Simulation summary

Within HISS, Ti substituting for Hf (Ti_{Hf}) (next to 4 Se and 2 Te) in Hf3ZrSe5Te3 (space group P1, No. 1) (sublattice concentration 1/6) is found to have a calculated E_LUMO − E_HOMO of 0.174 eV.
Bi substituting for Si in Hg4SiSe6 (space group Cc) (1 in 4) was studied in HSE06 (remark: doubtful: a missing or small moment may come from starting with too little spin, or none), where its calculated E_LUMO − E_HOMO equals 0.000 eV.
In substituting for Sn (In_{Sn}) (site 1 of 2) in MgZnSn2As4 (space group I-4, No. 82) (sublattice concentration 1/10) was studied in HSE06, where its calculated E_LUMO − E_HOMO equals 0.000 eV.
Within PBEsol+D3, Bi substituting for S (site 1 of 4) in CdZnSSe (space group Pm) (25% Bi) is found to have a calculated E_LUMO − E_HOMO of 0.000 eV.
Within vdW-DF3-opt2, Ag2CdSnSTe3 (space group Cm) (remark: doubtful: the k-points may have missed a band edge, or a crossing of bands) is found to have a calculated E_LUMO − E_HOMO of 0.037 eV.
Co substituting for Pt (Co_{Pt}) in MgAgAs-type LuPtSb (sublattice concentration 1/8) was studied in PBEsol, where its calculated E_LUMO − E_HOMO equals 0.000 eV.
Neutral antisite Ga on the P sublattice (Ga_{P}) in In2Ga2PAs3 (space group P3m1, No. 156) (32-atom simulation cell) was studied in PBEsol+D3(BJ), where its calculated E_LUMO − E_HOMO equals 0.000 eV.
Ni substituting for Cu (Ni_{Cu}) in orthorhombic CuGeO3 (sublattice concentration 1/6) was studied in rVV10 (remark: not the ground state), where its calculated E_LUMO − E_HOMO equals 0.000 eV.
Zr substituting for Lu (Zr_{Lu}) in SrLuCuSe3 (space group Cmcm, No. 63) (sublattice concentration 1/6) was studied in PBE0-1/3, where its calculated E_LUMO − E_HOMO equals 2.058 eV, its net spin magnetic moment per cell equals 1 μ_B and its largest on-site spin moment equals 0.631 μ_B.
Within rev-vdW-DF2, neutral antisite In on the Al sublattice (In_{Al}) (site 2 of 2) in In2Ga3Al2Sb7 (space group Imm2, No. 44) (28-atom simulation cell) is found to have a calculated E_LUMO − E_HOMO of 0.000 eV.
VP2O7 (space group P2_1, No. 4) was studied in HSE06, where its calculated E_LUMO − E_HOMO equals 2.789 eV and its largest on-site spin moment equals 0.857 μ_B.
Within BLYP+D3, Sb substituting for Sn (Sb_{Sn}) in Au3SnP7 (space group P2_1/m, No. 11) (sublattice concentration 1/4) is found to have a calculated E_LUMO − E_HOMO of 0.000 eV.
Within revM06, Pd substituting for Al (Pd_{Al}) in RuAl2 (space group I4/mmm, No. 139) (doped with 25% palladium) is found to have a calculated E_LUMO − E_HOMO of 0.000 eV.
Within SOGGA, P substituting for N (P_{N}) in In4NAs3 (space group P-4m2, No. 115) (sublattice concentration 1/4) is found to have a calculated E_LUMO − E_HOMO of 0.000 eV.
A neutral Se monovacancy (V_{Se}) in LaPSe (space group Pnma, No. 62) (24-atom simulation cell) was studied in PBEsol, where its calculated E_LUMO − E_HOMO equals 0.000 eV.
CdGa13N4P10 (space group C2, No. 5) was studied in optPBE-vdW, where its calculated E_LUMO − E_HOMO equals 0.000 eV.
Cd substituting for In (Cd_{In}) in In2GaAlTe4 (space group I-42m, No. 121) (sublattice concentration 1/8) was studied in HSE06, where its calculated E_LUMO − E_HOMO equals 0.000 eV.
P substituting for S in In2S2Se (space group I41md) (1 in 16) was studied in TM, where its calculated E_LUMO − E_HOMO equals 0.800 eV.
Pb substituting for Hf (Pb_{Hf}) in HfSe (space group I4_1md, No. 109) (sublattice concentration 1/18) was studied in r²SCAN, where its calculated E_LUMO − E_HOMO equals 0.000 eV.
A neutral Si vacancy (site 5 of 7) in Si15C (space group Cmm2) (32-atom cell) was studied in r²SCAN (remark: doubtful: a label or description may not fit the structure that was computed), where its calculated E_LUMO − E_HOMO equals 0.000 eV.
Bi substituting for S (Bi_{S}) (site 3 of 3) in CdZn3S3Te (space group Cm, No. 8) (sublattice concentration 1/12) was studied in PBEsol, where its calculated E_LUMO − E_HOMO equals 0.000 eV.
N substituting for O (N_{O}) (site 1 of 3) in CdGa2O4 (space group Ama2, No. 40) (sublattice concentration 1/24) was studied in LDA, where its calculated E_LUMO − E_HOMO equals 0.259 eV.
Within LDA, Co substituting for Mo (Co_{Mo}) in 2H-MoS2 (sublattice concentration 1/8) (remark: doubtful: the moment doesn't fit the electron count, so bands are partly filled on this k-mesh) is found to have a calculated E_LUMO − E_HOMO of 0.000 eV.
Au substituting for Cd (Au_{Cd}) (site 2 of 2) in Cd3HgTe4 (space group Pmm2, No. 25) (sublattice concentration 1/12) was studied in rev-vdW-DF2, where its calculated E_LUMO − E_HOMO equals 0.000 eV.